{"compound": "HfSSe-on-SnS2 bilayer with the HfSSe layer ordered S-Hf-Se upward, in the intermediate stacking midway between AbC AcB and AbC BaC", "system": "sites lettered from the bottom, anions in capitals, strained to a common lattice", "method": "LDA", "remark": "not checked against measurements", "energy relative to AbC AcB stacking [meV per unit cell]": 4.38, "interlayer spacing between the facing atomic planes [Å]": 2.968, "electrostatic potential step (vacuum above minus below) [mV]": -31.3}
{"compound": "gaseous SnMe3Br", "system": "name: bromotrimethyltin", "method": "G0W0@ωB97X-D3(BJ)//ωB97X-D3(BJ)", "remark": "not checked against measurements", "binding energy of occupied level 8 (counted from the highest, with levels of like energy grouped) [eV]": 22.6, "binding energy of occupied level 9 (counted from the highest, with levels of like energy grouped) [eV]": 23.2}
{"compound": "InGaZnO4 with an amorphous structure", "system": "O atom (bonded to 4 Zn; 2.74 Å from the defect) at an O vacancy holding one H (charge -1; as H on metal; the missing O was bonded to 3 In and 1 Zn; nearest metals In at 2.1 Å, In at 2.1 Å, In at 2.4 Å, Zn at 2.4 Å and Zn at 3.0 Å)", "method": "r²SCAN", "remark": "such values missed their lab check; a learned potential made the glass; it may ionize in a larger cell; metals trap two of the electrons, and in HSE06 such forms are almost never as stable as charge +1", "quadrupole coupling C_Q of ¹⁷O [MHz]": 3.60, "field-gradient asymmetry η": 0.12}
{"compound": "alpha-quartz SiO2", "space_group": "P3221", "system": "Hg on Si's site, charge -1, spin 1/2, about C2 symmetry, nucleus: O with 1 Si at 1.59 Å and 1 Hg at 1.98 Å, 1.98 Å from the atom with the most spin, mean of 2 alike", "method": "HSE", "principal ¹⁷O hyperfine value (smallest in size) [MHz]": 8.42, "principal ¹⁷O hyperfine value (middle in size) [MHz]": 9.13, "principal ¹⁷O hyperfine value (largest in size) [MHz]": -58.0, "core-polarization part of the isotropic ¹⁷O hyperfine coupling [MHz]": 18.0}
{"compound": "antipolar o-Hf0.5Zr0.5O2 (Pbca) with 12.5% Y cation substitution compensated by 3.12% vacancies on the O sublattice", "system": "clamped to the polar phase's (001) plane at 0% biaxial strain, in its own lowest orientation, one quasi-random Hf14Zr14Y4O62 cell", "method": "HSE06 on r2SCAN+rVV10 geometries", "remark": "not checked against measurements", "highest filled level relative to the polar Pca21 film's (aligned at the anions) [eV]": -0.07, "lowest empty level relative to the polar Pca21 film's (aligned at the anions) [eV]": -0.07}
{"compound": "clean (101)-oriented anatase-type TiO2 surface", "system": "intact adsorbed EtSH, coverage 0.86 per nm²", "method": "r2SCAN on r2SCAN+rVV10 geometries", "shift of the vacuum level by the adsorbate (relative to the adsorbate-free surface) [eV]": -0.60}
{"compound": "elementary step CHOH* → HCO* + H* on the N-terminated (10-11) surface of ε-phase TaN", "method": "optB88-vdW//rev-vdW-DF2", "remark": "not checked against measurements", "reaction energy (each species adsorbed separately) [eV]": -2.00}
{"compound": "clean Ru(0001) surface", "system": "C atom (in C7H9Ru; bonded to H, 2 C and Ru; one of 4 alike) of the adsorbed product of the step Ru(EtCp)2 → Ru(EtCp)* + EtCp*, coverage 0.99 per nm²", "method": "r2SCAN ΔSCF on r2SCAN+rVV10 geometries", "remark": "its lab check passed, but had no case like this; the product may have lower forms", "core-level C 1s binding energy (from the Fermi level, calibrated to one measured line) [eV]": 284.39}
{"compound": "amorphous Ga-Zn oxide (Ga:Zn = 2:1)", "system": "Ga atom (bonded to 4 O; 3.83 Å from the defect) at an O vacancy holding two H (charge +2; as one H on metal and a hydroxyl; the missing O was bonded to 2 Ga and 1 Zn; nearest metals Ga at 1.8 Å, Ga at 1.9 Å, Zn at 3.2 Å, Ga at 3.4 Å and Ga at 3.5 Å)", "method": "HSE06 on r2SCAN geometries", "remark": "such values missed their lab check; a learned potential made the glass", "quadrupole coupling C_Q of ⁷¹Ga [MHz]": 20.5}
{"compound": "a regular As-As bond with added NH near the interface of Al2O3 on As-terminated In0.5Ga0.5As(001)", "system": "1.2 Å into the In0.5Ga0.5As from interface 1, the upper As-terminated (001) face of In0.5Ga0.5As against Al2O3", "method": "HISS", "remark": "one site in one model; a lower structure may be missing; includes a wider rearrangement of the stack; the same calculation in HSE06 missed its lab check", "transition level above valence band of In0.5Ga0.5As (+1/0) [eV]": 0.15}
{"compound": "Ta on the Al site at the coincidence interface between RuAl(110) and O-terminated α-quartz SiO2(0001)", "system": "one solute atom per 1.26 nm², matched at 10:6 surface cells, rotated by 0°, SiO2 strained by 1.1% and -1%", "method": "r²SCAN", "remark": "this method missed its lab check; an idealized interface, with no sites tried inside the SiO2; the partner has distorted; may not be fully relaxed; the host has moments that may be an artifact; the interface was relaxed in a higher electronic state; the conductor would break within itself first; the fracture surfaces are metastable; the bare oxygen-rich face may have a lower form", "Rice-Wang change in the work of separation per solute atom (negative if embrittling) (solute on the RuAl fracture surface) [eV]": 0.07, "change in the work of separation per area (solute on the RuAl fracture surface) [J/m²]": 0.01}
{"compound": "Cu (copper)", "space_group": "Fm-3m", "system": "adsorbed I* on the (100) facet, unreconstructed, with the step along [011], on the vicinal (9 -1 1) surface with terraces 11.4 Å wide, one I per 7.6 Å of step, with I at the step, bonded to 2 Cu of the step's edge and 1 Cu of the step's foot", "method": "RPBE on rescaled PBEsol geometries", "remark": "not checked against measurements", "energy relative to its best terrace site [eV]": 0.06}